Computed values

[PET-MAD-S 1.6 (machine-learned potential)] ordered In0.5Ga0.5Bi [P3m1, No. 156]: Hill shear modulus = 21.28 GPa, aggregate Young's modulus Y (VRH) = 53.75 GPa, elastic stiffness c11 = 70.46 GPa, elastic stiffness c12 = 23.19 GPa, elastic stiffness c13 = 19.62 GPa, elastic stiffness c33 = 74.60 GPa
[MACE-MPA-0 (machine-learned potential)] CaNi2LiZn2 [P-3m1, No. 164]: Hill shear modulus = 22.11 GPa, aggregate Young's modulus Y (VRH) = 58.11 GPa, elastic stiffness c11 = 102.8 GPa, elastic stiffness c12 = 55.23 GPa, elastic stiffness c13 = 31.84 GPa, elastic stiffness c33 = 57.94 GPa
[PET-MAD-S 1.6 (machine-learned potential)] magnesium gallium selenide (MgGa2Se4) [I-42m, No. 121]: Hill shear modulus = 22.10 GPa, aggregate Young's modulus Y (VRH) = 55.95 GPa, elastic stiffness c11 = 62.07 GPa, elastic stiffness c12 = 42.16 GPa, elastic stiffness c13 = 25.21 GPa, elastic stiffness c33 = 54.38 GPa
[MACE-MPA-0+D3(BJ) (machine-learned potential)] KBa2SbO [P4/mmm, No. 123]: Hill shear modulus = 26.26 GPa, aggregate Young's modulus Y (VRH) = 65.89 GPa, elastic stiffness c11 = 81.34 GPa, elastic stiffness c12 = 29.17 GPa, elastic stiffness c13 = 23.50 GPa, elastic stiffness c33 = 87.94 GPa
[PBEsol] Ge3SnO8 [Pmmm]: Hill shear modulus = 114.3 GPa, aggregate Young's modulus Y (VRH) = 291.6 GPa, Poisson's ratio νH in the Hill approximation = 0.276, vL (polycrystal) = 7.636 km/s, shear sound speed (polycrystalline) = 4.248 km/s
[MACE-MPA-0 (machine-learned potential)] In2BiSbS6 [Pmn21]: Hill shear modulus = 10.04 GPa, aggregate Young's modulus Y (VRH) = 25.06 GPa, maximum phonon frequency at Γ (simulation cell) = 328.1 cm^-1, mixing enthalpy with respect to Pnma InSbS3 and Pnma InBiS3 = -1.021 meV per atom, Poisson's ratio νH in the Hill approximation = 0.248, vL (polycrystal) = 2.479 km/s
[PET-OMat-S (machine-learned potential)] MgYAlPb2 [P3m1, No. 156]: Hill shear modulus = 19.56 GPa, aggregate Young's modulus Y (VRH) = 51.48 GPa, elastic stiffness c11 = 75.86 GPa, elastic stiffness c12 = 34.13 GPa, elastic stiffness c13 = 31.70 GPa, elastic stiffness c33 = 73.36 GPa
[MACE-MPA-0 (machine-learned potential)] Cd5ZnS3Se3 [R3, No. 146]: Hill shear modulus = 15.54 GPa, aggregate Young's modulus Y (VRH) = 41.86 GPa, elastic stiffness c11 = 65.71 GPa, elastic stiffness c12 = 36.76 GPa, elastic stiffness c13 = 30.64 GPa, elastic stiffness c33 = 82.81 GPa